Simulation summary

1. diamond cubic silicon, V_Si–Te_Si complex, charge -1, spin 1/2, about Cs symmetry, nucleus: Si with 4 Si at 2.36 Å, 4.0 Å from the atom with the most spin, mean of 2 alike: r²SCAN on HSE06 geometries (remark: the isotropic part lacks core polarization) isotropic ²⁹Si hyperfine coupling a -11.7 MHz, axial ²⁹Si hyperfine coupling b (A∥ = a + 2b) -1.88 MHz